With r²SCAN+rVV10 with HSE06 band edges, we obtain for P42/nmc HfO2(001) on P-4m2 AlInAs2(100) [zincblende (110)], fit 2 a valence-band offset (HfO<sub>2</sub> minus AlInAs<sub>2</sub>) of -3.72 eV and a conduction-band offset (HfO<sub>2</sub> minus AlInAs<sub>2</sub>) of 1.19 eV.